## (AsI3)(PI3) (R3, rhombohedral)
r2SCAN+rVV10 results
V/N: 39.9 A^3/atom